GGA-PBEsol run on V2CrFe9 [P4/mmm, tetragonal] (remark: doubtful: it relaxed to a cell whose proportions differ from the given one's by over 8%) finished: transverse speed of sound in a polycrystal = 3.842 km/s, elastic Debye temperature = 579.8 K